Simulation summary

Task: estimate the r²SCAN+rVV10 result for a surface Si atom (bonded to 3 O, and to C of the adsorbate; 1.2 Å below the adsorbate-free surface's top heavy atom) beside reacted C2H4 (inserted into a surface Si-O bond) on OH-terminated amorphous SiO2 (4.1 OH nm⁻²) (surface coverage 0.69 nm⁻²) (remark: one small patch, and a learned potential made the glass; the surface is metastable, as it has a lower form; other products may be lower).
Answer: shortest bond length Si-O 1.61 Å, longest bond length Si-O 1.66 Å and bond length Si-C (to the adsorbate) 1.86 Å